Calculated properties

When the (100) surface of La3Fe4Sn13 (Pm-3n) is calculated with r²SCAN, the surface energy per unit area is 0.74 J m⁻².
When the (010) surface of Cu4Ti3O8 (P2/m) is calculated with r²SCAN, the surface energy per unit area is 0.73 J m⁻².
When the (011) face of monoclinic ditungsten trinitride (W2N3) (Cm) is calculated with r²SCAN, the surface energy per unit area is 2.40 J m⁻².
We ran r²SCAN on the (100) surface of tetragonal BaTiO3 (P4mm) and found that its surface energy per unit area is 1.18 J m⁻².
When the (201) face of orthorhombic NiRuTaO6 (Cmmm) is calculated with r2SCAN+U, the surface energy per unit area is 1.27 J m⁻².
We ran r2SCAN+rVV10 on the (112) surface of RbTlBr4 (I41/a) and found that its surface energy per unit area is 0.16 J m⁻².
We ran r2SCAN+rVV10 on the (10-11) face of rhombohedral Sc3HfFePd3Sb4 (R3m) and found that its surface energy per unit area is 1.51 J m⁻².
When the (201) face of orthorhombic LaNb2O6 (Pnma) is calculated with r²SCAN, the surface energy per unit area is 0.97 J m⁻².
When the (102) face of chalcopyrite-type CuPN2 is calculated with r²SCAN, the surface energy per unit area is 1.65 J m⁻².
We ran r²SCAN on the (101) face of orthorhombic TaPtCu (Ama2) and found that its surface energy per unit area is 2.38 J m⁻².
We ran r²SCAN on the (0001) face of trigonal NiSi5 (P-3m1) (spin-paired calculation) and found that its surface energy per unit area is 1.43 J m⁻².
We ran GGA-PBEsol on the (12-32) face of trigonal V9InSn2 (P-3c1) and found that its surface energy per unit area is 2.08 J m⁻².
When the (311) surface of MnFe2 (Fd-3m) is calculated with r²SCAN, the surface energy per unit area is 1.99 J m⁻².
When the (40-1) surface of Cu6B12O25 (C2) is calculated with r²SCAN (remark: may be polar), the surface energy per unit area is 1.06 J m⁻².
When the (001) face of tetragonal LiSi2B (P4_2/nmc) is calculated with GGA-PBEsol, the surface energy per unit area is 1.55 J m⁻².
When the (111) surface of L12 Fe3Ga (Pm-3m) is calculated with r²SCAN, the surface energy per unit area is 1.99 J m⁻².
When the (100) surface of ZnZrN2 (Pna21) is calculated with r²SCAN, the surface energy per unit area is 1.60 J m⁻².
When the (0001) surface of LiMnF3 (R3c) is calculated with r2SCAN+U, the surface energy per unit area is 0.72 J m⁻².
When the (01-11) face of trigonal MnRu2Al3 (P-3m1) is calculated with r²SCAN, the surface energy per unit area is 2.34 J m⁻².
When the (100) face of tetragonal Li3Be2(PO4)F4 (I-4) is calculated with r²SCAN, the surface energy per unit area is 0.59 J m⁻².
When the (0001) face of hexagonal SrSc12S19 (P6_3/mmc) is calculated with r²SCAN, the surface energy per unit area is 0.64 J m⁻².
We ran r2SCAN+rVV10 on the (017) face of triclinic C13Sb2H2Br6 (P-1) and found that its surface energy per unit area is 0.15 J m⁻².
When the (101) surface of As4Te4 (P21/c) is calculated with r2SCAN+rVV10 (remark: perhaps lowered by a distortion), the surface energy per unit area is 0.20 J m⁻².
We ran r²SCAN on the (001) face of tetragonal Mn2MoO5 (I4_1/amd) (remark: may be polar) and found that its surface energy per unit area is 1.04 J m⁻².